DFT results

[spin-polarized r²SCAN+rVV10 on geometries relaxed without spin] short-circuited TiN(111)/HfO₂(001)/TiN(111) capacitor with a polar Pca2_1 film and Ti-terminated electrodes, 8 cation planes thick, rock-salt TiN strained to fit the film, abrupt single-domain model, polarization counted from cubic fluorite, with 1/2 O removed for each outermost cation at its top interface, polarized away from the top interface (remark: not checked against measurements; includes any change in the interface's reconstruction): uncorrected oxygen removal energy at the stoichiometric interface with respect to O₂ at 0 K = 5.75 eV per O removed
[r²SCAN+rVV10 with HSE06 band edges] Ge₄SeS₃ in No. 2, gold interstitial, ordered structure, atoms exchanged with the bulk elements (remark: a lower state may be missing; not checked against measurements): defect formation energy at mid-gap = 1.42 eV, most stable charge state with the Fermi level at midgap = 1 e
[DD-PBE0 on HSE06 geometries] beta-gallium sesquioxide in No. 12, rhenium-on-gallium substitution, charge +3, spin 1/2, on the Ga site with 6 O at a mean 2.00 Å, about Cs symmetry, nucleus: O with 3 Ga at 1.94 to 2.15 Å and 1 Re at 2.02 Å, 2.02 Å from the atom with the most spin, mean of 2 alike: isotropic ¹⁷O HFCC = -1.32 MHz, ¹⁷O anisotropic hfi parameter (A∥ − a)/2 = -6.03 MHz, ¹⁷O quadrupolar coupling constant CQ = -2.61 MHz, Voronoi spin population of the atom = 0.040 electrons
[rev-vdW-DF2] solid Sc(C5HMe4)3 (C5HMe4 has SMILES Cc1c(C)c(C)[cH-]c1C), molecular crystal, space group R-3, 2 formula units per primitive cell, hypothetical packing copied from the Lu analogue (remark: this method missed its lab check on differences between like compounds; melting and decomposition are ignored; this method overstates metal-organics' vapor pressures, on average over tenfold; this functional's sublimation energies depend on the pseudopotentials): log10 of the vapor pressure in Pa at 25 °C = -8.1, log10 of the vapor pressure in Pa at 175 °C = 0.4, log10 of the vapor pressure in Pa at 225 °C = 2.1, log10 of the vapor pressure in Pa at 275 °C = 3.4, equilibrium sublimation temperature at p = 1 Torr = 500 K
[hybrid DFT (HSE06)] C-type lanthanum sesquioxide, chlorine interstitial (remark: a lower state may be missing; a further charge may be stable; this method missed its lab check): highest stable charge state = 1 e
[optB86b-vdW on r²SCAN geometries] molybdenum monocarbide (MoC) in No. 187, zirconium-on-molybdenum substitution, chemical-potential range limited by precipitation of the pure elements or by vacancies forming spontaneously, without other compounds as competing phases (remark: not checked against measurements): defect formation energy of dissolved Zr, Mo-rich chemical potentials, bulk Zr reference = 0.75 eV, defect formation energy of dissolved Zr, C-rich chemical potentials, bulk Zr reference = 0.30 eV
[HSE06 ΔSCF on r²SCAN+rVV10 geometries] α-cristobalite SiO2(101) with 4.9 single silanols per nm², O atom (in C2H6AlO; bonded to C and Al; accepting an H bond from O) of the adsorbed product of the step O-AlMe2* + N2O → O-AlMe(OMe)* + N2 (earlier: AlMe3 monomer binds at O-H and loses Me as CH4), coverage 0.61 per nm² (remark: its lab check passed, but had no case like this; the product may have lower forms): O 1s core-level binding energy (CLBE, from the surface's pre-adsorption vacuum level, aligned to one measured peak) = 537.16 eV, O 1s core-level shift with respect to the substrate line = -0.80 eV
[B2GP-PLYP-D3(BJ)//ωB97X-D3(BJ)] gas-phase dissociative electron attachment e⁻ + AsCl2(OiPr) → AsCl2⁻ + OiPr (remark: not checked against measurements; a ground state's spin is unsure): thermochemical threshold at 0 K = 1.62 eV
[DFT-PBEsol] H diffusion along the coincidence interface of Mo(110) with N-terminated wurtzite AlN(000-1), matched at 6:5 surface cells, rotated by 19.5°, AlN strained by 1.4% and -0.6% (remark: the same calculation in r2SCAN missed its lab check; an idealized interface): energy of substitutional H above the most favourable H configuration there = 0.36 eV, relative energy of interstitial H, referenced to the most stable H state there = 0.00 eV
[LAK on r²SCAN geometries] Se-doped GaP (F-43m, 6.25% of P sites substituted, 1.5×10²¹ cm⁻³), neutral dopants in a periodic supercell, undoped r2SCAN lattice parameters, without SOC (remark: the same calculation in HSE06 missed its lab check): calculated ΔEg on doping (host-like band edges) = 0.001 eV
[rev-vdW-DF2//r²SCAN+rVV10] bare Ir(100) following sulfur adsorption, 13.6 × 10¹⁴ cm⁻² S added, removal of one surface atom as Ir(g), 1.18 nm² surface cell (remark: not checked against measurements; a rebuilt layer, which a real surface needn't reach; an upper bound): lowest removal energy found among the sites, with any ligands supplied by the surface = 7.79 eV
[HSE06-D3(BJ)//r²SCAN+rVV10] C(100)-(2×1) diamond surface bearing two H per surface dimer, one on each atom, etch step (*C)2(*CH)CH + HCl(g) → (*C)2CHCl + *CH2 (HCl breaking the C-C dimer bond), 1.01 nm² surface cell (remark: its k-points omit Γ, so the gap may be too wide): calculated HOMO–LUMO gap of the thin slab before the step, including surface states = 4.62 eV, highest occupied level of the slab relative to the vacuum level before reaction = -5.11 eV, lowest unoccupied orbital energy of the initial slab on the absolute vacuum scale = -0.49 eV, calculated band gap of the thin slab with adsorbed products, including surface states = 4.63 eV
[PBEsol ΔSCF on r²SCAN geometries] C-type yttrium sesquioxide, complex formed by a silicon-on-yttrium substitution and a silicon-on-yttrium substitution, charge +2, on the Y site with 6 O at 2.25 to 2.33 Å, atom: Si with 4 O at 1.66 to 1.69 Å, part of the defect (remark: such values missed their lab check; the frozen core may make Si's shifts 10 to 20% too large): Si 2p core-level binding energy shift relative to substitutional Si on the Y site in charge state +1 = 0.01 eV
[PBEsol on r²SCAN geometries] Mo-site Na in amorphous MoN, arithmetic mean over sites (remark: not checked against measurements; a learned potential made the glass; only 2 sites gave a value; sites were chosen for an easy hop of the host's atom): energy gained on bringing a Mo vacancy from far away to a neighbouring site = 0.85 eV
[r²SCAN+rVV10//rev-vdW-DF2] Ni(CH₂CHCH₂)₂ on the Al/Ni-terminated NiAl(110) surface at an initial Ni adatom coverage of 22.4 nm⁻², surface cell area 0.94 nm² (remark: the same calculation in rev-vdW-DF2 missed its lab check on clean surfaces; the surface itself rearranges; may include the slab's own magnetism; the layer rearranges into a higher form than its reference, and a lower one may exist; an adsorbed state may be short-lived): E_ads (negative if bound) = -3.59 eV
[DFT (r2SCAN)] wurtzite gallium mononitride in No. 186, complex formed by a fluorine-on-nitrogen substitution and a manganese-on-gallium substitution, global-minimum configuration found for each charge state (remark: not checked against measurements): relaxation volume at charge +1, Fermi level at the top of the valence band = 8.4 Å3, defect relaxation volume in charge state +1 at EF = E_CBM = 14.1 Å3, formation energy shift per percent of tensile biaxial (001) strain, q = +1, at EF = EV = -190 meV/%, rate of change of the formation energy with uniaxial-stress tensile strain along [100], q = +1, Fermi energy at the valence band edge, lowest value over orientations = -68 meV/%, max ∂E_form/∂ε for [100] uniaxial stress, tension positive, maximum taken over orientations, charge state q = +1, εF = VBM = -62 meV/%